Computed values

Q: What does DFT (r2SCAN) give for O in an interstitial position (O_i) in cubic BN (neutral)?
A: The nearest-neighbor O–N distance is 1.32 Å, the radial force constant of the shortest O–N pair is 51.2 eV/Å², the O–B distance to the 2 nearest B neighbors is 1.44 Å and the force constant k of the O–B stretch (2 nearest B atoms) is 17.5 eV/Å².

Q: What does DFT (PBEsol) give for O in an interstitial position (O_i) in beta-Si3N4 (neutral)?
A: The nearest-neighbor O–N distance is 1.51 Å, the radial force constant of the shortest O–N pair is 18.5 eV/Å², the nearest-neighbor O–Si distance is 1.81 Å and the radial force constant of the shortest O–Si pair is 8.1 eV/Å².

Q: What does hybrid DFT (HSE06) give for O in an interstitial position (O_i) in wurtzite AlN in P6_3mc (neutral)?
A: The nearest-neighbor O–N distance is 1.45 Å, the radial force constant of the shortest O–N pair is 26.7 eV/Å², the nearest-neighbor O–Al distance is 1.74 Å, the radial force constant of the shortest O–Al pair is 17.4 eV/Å², the distance between O and its 2nd closest neighboring Al atom is 1.83 Å and the radial O–Al force constant kr (2nd closest neighbouring Al atom) is 9.9 eV/Å².